Computed values

We ran GGA-PBEsol on the Si vacancy on Si-terminated C11b WSi2(001) (ideal cut, lowest-energy termination) (remark: the same calculation in r2SCAN missed its lab check on pure metals' adatoms; this ideal face wouldn't be stable in equilibrium; may not be converged with the cell's size) and found that its effective diffusion barrier, formation energy plus migration barrier, stoichiometric crystal at 300 °C is 1.20 eV.